DFT results

crystal & symmetry & case & method & remark & E$_{vac}$ − E$_{CBM}$ [eV] \\
\hline
InGa3Te2Se2 & Cm & sheet, 1 layer & r2SCAN+D3(BJ) & doubtful & 4.3 \\
ZrReS4 & - & sheet & HSE06 & - & 5.8 \\